Q: What does r2SCAN meta-GGA give for rhombohedral ordered Sn0.2Ge0.8Se0.8Te0.2 (#160) (under biaxial strain of +1.5% in the (0001) plane, other dimensions fixed)?
A: The mean distance to the nearest neighbour is 2.726 Å, the shortest distance from Se to its first shell of neighbours is 2.677 Å and the longest distance from Se to its first shell of neighbours is 3.215 Å.

Q: What does r2SCAN meta-GGA give for LaCuGa (Imm2) (on the lattice of LaPdGa)?
A: The mean distance to the nearest neighbour is 2.783 Å and the mean distance from the Cu site to its 3 nearest neighbours is 2.634 Å.

Task: estimate the r2SCAN meta-GGA result for rhombohedral ordered Cd0.2Hg0.4Zn0.4Se (#160) (in the CdHg2Zn2S5 lattice).
Answer: mean distance to the nearest neighbour 2.436 Å and mean distance from the Se site to its 4 nearest neighbours 2.476 Å

As measured, GaCuS2 (I-42d) has a = 5.35, c = 10.46 Å (chalcopyrite, 298 K).
Q: What does r2SCAN meta-GGA give for chalcopyrite GaCuS2?
A: The mean distance to the nearest neighbour is 2.294 Å, the lattice constant a is 5.320 Å and the lattice constant c is 10.51 Å.

Q: What does DFT (PBEsol) give for cubic SnAlLi (#216) (in the LiAlGe lattice)?
A: The mean distance to the nearest neighbour is 2.579 Å and the mean distance from the Sn site to its 8 nearest neighbours is 2.579 Å.

Q: What does r2SCAN meta-GGA give for cubic AlCu2 (#225) (in the Au2Al lattice)?
A: The mean distance to the nearest neighbour is 2.616 Å and the mean distance from the Cu site to its 4 nearest neighbours is 2.616 Å.

Q: What does r2SCAN meta-GGA give for cubic GaOs (#221) (in the FeGa lattice)?
A: The mean distance to the nearest neighbour is 2.546 Å and the mean distance from the Os site to its 8 nearest neighbours is 2.546 Å.

Q: What does r2SCAN meta-GGA give for cubic perovskite HgCsF3 (under biaxial strain of -3.6% in the (111) plane, other dimensions fixed)?
A: The mean distance to the nearest neighbour is 2.422 Å, the shortest distance from Cs to its first shell of neighbours is 3.134 Å and the longest distance from Cs to its first shell of neighbours is 3.212 Å.

Q: What does r2SCAN meta-GGA give for KTaO3 (Pm-3m) (+2% uniaxial strain along [111], other dimensions held)?
A: The mean distance to the nearest neighbour is 2.171 Å, the shortest distance from Ta to its first shell of neighbours is 2.008 Å and the longest distance from Ta to its first shell of neighbours is 2.008 Å.

Task: estimate the rVV10 result for MoV2S6 (R-3) (+2.4% uniaxial strain along [11-20], other dimensions held).
Answer: mean distance to the nearest neighbour 2.386 Å, shortest distance from Mo to its first shell of neighbours 2.438 Å and longest distance from Mo to its first shell of neighbours 2.450 Å

Q: What does r2SCAN meta-GGA give for tetragonal YB2C2 (#140) (in the CaB2C2 lattice)?
A: The mean distance to the nearest neighbour is 1.762 Å and the mean distance from the Y site to its 16 nearest neighbours is 2.757 Å.

Q: What does r2SCAN meta-GGA give for orthorhombic ordered SnS1.5Se0.5 (#46) (under biaxial strain of -3% in the (001) plane, other dimensions fixed)?
A: The mean distance to the nearest neighbour is 2.569 Å, the shortest distance from S to its first shell of neighbours is 2.550 Å and the longest distance from S to its first shell of neighbours is 2.580 Å.

Q: What does r2SCAN meta-GGA give for NiAs-type CuSn (sheared by +3% between the [0001] and [11-20] axes)?
A: The mean distance to the nearest neighbour is 2.588 Å, the shortest distance from Sn to its first shell of neighbours is 2.670 Å and the longest distance from Sn to its first shell of neighbours is 2.728 Å.

Task: estimate the r2SCAN meta-GGA result for tetragonal InNiMg (#107) (in the MgPtIn lattice).
Answer: mean distance to the nearest neighbour 2.784 Å and mean distance from the Ni site to its 14 nearest neighbours 3.042 Å

Q: What does r2SCAN meta-GGA give for trigonal AgLaRb2I6 (#164) (in the Cs2LaAgI6 lattice)?
A: The mean distance to the nearest neighbour is 3.291 Å and the mean distance from the Rb site to its 12 nearest neighbours is 4.320 Å.

Q: What does r2SCAN meta-GGA give for tetragonal PbMg2SiP4 (#82) (in the Mg2PbSiAs4 lattice)?
A: The mean distance to the nearest neighbour is 2.447 Å and the mean distance from the P site to its 4 nearest neighbours is 2.582 Å.

Q: What does r2SCAN meta-GGA give for rhombohedral MoNiO3 (#148) (under biaxial strain of +2% in the (0001) plane, other dimensions fixed)?
A: The mean distance to the nearest neighbour is 1.989 Å, the shortest distance from Ni to its first shell of neighbours is 1.983 Å and the longest distance from Ni to its first shell of neighbours is 2.159 Å.

Q: What does r2SCAN meta-GGA give for tetragonal Al5AgTi4 (#123) (in the Ni4AgAl5 lattice)?
A: The mean distance to the nearest neighbour is 2.541 Å and the mean distance from the Ti site to its 8 nearest neighbours is 2.542 Å.

Q: What does r2SCAN meta-GGA give for CaNiZn4 (P-6m2) (on the lattice of CaNiCu4)?
A: The mean distance to the nearest neighbour is 2.520 Å and the mean distance from the Zn site to its first shell of neighbours is 2.477 Å.

Task: estimate the r2SCAN meta-GGA result for rhombohedral Bi2HfBa (#166) (under biaxial strain of +2% in the (0001) plane, other dimensions fixed).
Answer: mean distance to the nearest neighbour 3.189 Å, shortest distance from Ba to its first shell of neighbours 3.553 Å and longest distance from Ba to its first shell of neighbours 3.553 Å

Q: What does r2SCAN+D3(BJ) give for orthorhombic GaH3 (#71) (in the AlH3 lattice)?
A: The mean distance to the nearest neighbour is 1.726 Å.

Q: What does r2SCAN meta-GGA give for LaAu4Zn (F-43m) (on the lattice of LaPt4Zn)?
A: The mean distance to the nearest neighbour is 2.836 Å and the mean distance from the Au site to its 6 nearest neighbours is 2.692 Å.

Q: What does r2SCAN meta-GGA give for orthorhombic GaNi4Ti (#65) (in the ScNi4Ga lattice)?
A: The mean distance to the nearest neighbour is 2.435 Å and the mean distance from the Ti site to its 18 nearest neighbours is 2.983 Å.

Task: estimate the r2SCAN+D3(BJ) result for In4Se3S (R3m) (+1% uniaxial strain along [11-20], other dimensions held).
Answer: mean distance to the nearest neighbour 2.616 Å, shortest distance from Se to its first shell of neighbours 2.636 Å and longest distance from Se to its first shell of neighbours 2.642 Å

Q: What does r2SCAN meta-GGA give for ZrAuCu2 (Pmm2) (on the lattice of ZrAuAg2)?
A: The mean distance to the nearest neighbour is 2.783 Å and the mean distance from the Cu site to its 12 nearest neighbours is 2.937 Å.

Q: What does r2SCAN+D3(BJ) give for trigonal PtTi3Se8 (#164) (in the Hf3PtSe8 lattice)?
A: The mean distance to the nearest neighbour is 2.578 Å and the mean distance from the Ti site to its 6 nearest neighbours is 2.598 Å.

Task: estimate the HSE06 hybrid DFT result for RbYS2 (P63/mmc) (+2.25% biaxial strain in the (10-10) plane, other dimensions held).
Answer: mean distance to the nearest neighbour 2.930 Å, shortest distance from S to its first shell of neighbours 2.775 Å and longest distance from S to its first shell of neighbours 2.799 Å

Task: estimate the HSE06 hybrid DFT result for monoclinic CdLiNaO2 (#12) (under biaxial strain of +2.25% in the (001) plane, other dimensions fixed).
Answer: mean distance to the nearest neighbour 2.070 Å, shortest distance from Cd to its first shell of neighbours 2.147 Å and longest distance from Cd to its first shell of neighbours 2.171 Å

Q: What does r2SCAN meta-GGA give for trigonal TiSi4TaC6 (#156) (under biaxial strain of +2.4% in the (10-10) plane, other dimensions fixed)?
A: The mean distance to the nearest neighbour is 1.944 Å, the shortest distance from C to its first shell of neighbours is 1.898 Å and the longest distance from C to its first shell of neighbours is 2.190 Å.

Task: estimate the r2SCAN+D3(BJ) result for 4H-SnS2 (P63mc) (+2.25% shear strain between [1-100] and [0001]).
Answer: mean distance to the nearest neighbour 2.566 Å, shortest distance from Sn to its first shell of neighbours 2.565 Å and longest distance from Sn to its first shell of neighbours 2.572 Å

Task: estimate the HSE06 hybrid DFT result for monoclinic ordered Sn0.125Si0.875 (#8) (under biaxial strain of +1.6% in the (001) plane, other dimensions fixed).
Answer: mean distance to the nearest neighbour 2.398 Å, shortest distance from Sn to its first shell of neighbours 2.545 Å and longest distance from Sn to its first shell of neighbours 2.608 Å

Task: estimate the r2SCAN meta-GGA result for tetragonal Pd5AgV2 (#139) (in the V2NiPd5 lattice).
Answer: mean distance to the nearest neighbour 2.702 Å and mean distance from the Ag site to its 12 nearest neighbours 2.710 Å